RbGaSbH (P3m1, no. 156) by r²SCAN (remark: without LO-TO splitting) -> highest Γ-point phonon frequency 1611 cm-1
NaIn3P2Te2 (P-4m2, no. 115), -2% biaxial strain in the (001) plane by GGA-PBEsol (remark: without LO-TO splitting) -> highest Γ-point phonon frequency 316 cm-1
ordered Cd0.5Zn0.5O (I-42d, no. 122) by GGA-PBEsol (remark: without LO-TO splitting) -> highest Γ-point phonon frequency 517 cm-1
TiNbPd2 (P4/mmm) by r²SCAN (remark: without LO-TO splitting) -> highest Γ-point phonon frequency 264 cm-1
Mg3Zn3S2Se4 (Cm, no. 8), on the lattice of Cd3Zn3S2Se4 by r²SCAN (remark: without LO-TO splitting) -> highest Γ-point phonon frequency 328 cm-1
MgTi2O4 spinel (Fd-3m, no. 227), +1% biaxial strain in the (110) plane by PET-OMat-S (machine-learned potential) (remark: without LO-TO splitting) -> highest Γ-point phonon frequency 612 cm-1
InAl5 (Pmmm) by r²SCAN (remark: doubtful; without LO-TO splitting) -> highest Γ-point phonon frequency 316 cm-1
TiMo3S6Te2 (P3m1, no. 156) by rVV10 (remark: without LO-TO splitting) -> highest Γ-point phonon frequency 417 cm-1
Ru5Ni (P-6m2, no. 187), +2.4% uniaxial strain along [1-100] by GGA-PBEsol (remark: without LO-TO splitting) -> highest Γ-point phonon frequency 276 cm-1
Ag2TeI6 (R-3, no. 148) by optB88-vdW (remark: without LO-TO splitting) -> highest Γ-point phonon frequency 150 cm-1
CaZrB4 (P6/mmm, no. 191) by HSEsol+SOC (remark: without LO-TO splitting) -> highest Γ-point phonon frequency 787 cm-1
K2GeH6 (Fm-3m) by MACE-MPA-0 (machine-learned potential) (remark: without LO-TO splitting) -> highest Γ-point phonon frequency 1559 cm-1